First-principles data

With PBEsol, we obtain for rhombohedral Ba₂AuO₂Cl [#166] (remark: without LO-TO splitting) an ω_max(Γ) of 590 cm⁻¹.

With HSE06, we obtain for cubic MgRuIrAl [#216] (remark: without LO-TO splitting) an ω_max(Γ) of 359 cm⁻¹.

With vdW-DF2, we obtain for rhombohedral KBrCl₂ [#166] (fixed RbBrCl₂ cell) (remark: without LO-TO splitting) an ω_max(Γ) of 230 cm⁻¹.

With SevenNet-0 (machine-learned potential), we obtain for tetragonal ZrInSe [#129] (remark: without LO-TO splitting) an ω_max(Γ) of 217 cm⁻¹.

With MACE-MPA-0 (machine-learned potential), we obtain for tetragonal Li₂SrTiO₄ [#121] (remark: without LO-TO splitting) an ω_max(Γ) of 681 cm⁻¹.

With PET-OMat-S (machine-learned potential), we obtain for trigonal In₂Ga₂As₃Sb [#156] (+0.5% biaxial strain parallel to (0001)) (remark: without LO-TO splitting) an ω_max(Γ) of 233 cm⁻¹.

Calculations on tetragonal Zr₂Al [#140] with HSE06 (remark: without LO-TO splitting) yield an ω_max(Γ) of 363 cm⁻¹.

Calculations on rhombohedral barium hexafluoroiridate(IV) [#166] (-1.5% biaxial strain parallel to (112̄0)) with r2SCAN (remark: doubtful: the cells may be in different spin or electronic states, so their differences needn't come from the stated change; without LO-TO splitting) yield an ω_max(Γ) of 627 cm⁻¹.

Calculations on hexagonal nickel monogermanide [#194] with HSE06 (remark: without LO-TO splitting) yield an ω_max(Γ) of 322 cm⁻¹.

With BEEF-vdW, we obtain for tetragonal RbCl₂F [#123] (remark: without LO-TO splitting) an ω_max(Γ) of 422 cm⁻¹.

With HSE06, we obtain for rhombohedral TaW₆ [#166] (remark: without LO-TO splitting) an ω_max(Γ) of 206 cm⁻¹.

Calculations on monoclinic Ge₇C [#8] with r2SCAN (remark: without LO-TO splitting) yield an ω_max(Γ) of 622 cm⁻¹.

With PBEsol, we obtain for cubic Nb₂WMo [#225] (remark: without LO-TO splitting) an ω_max(Γ) of 249 cm⁻¹.

Calculations on tetragonal Cu₂La₂Sb₂N [#139] with PBEsol (remark: without LO-TO splitting) yield an ω_max(Γ) of 538 cm⁻¹.

With PBEsol, we obtain for monoclinic Li₂PbBr₄ [#12] (remark: without LO-TO splitting) an ω_max(Γ) of 342 cm⁻¹.

Calculations on rhombohedral Be₂CdZn₂S₅ [#160] (+2% biaxial strain parallel to (112̄0)) with MACE-MPA-0 (machine-learned potential) (remark: without LO-TO splitting) yield an ω_max(Γ) of 556 cm⁻¹.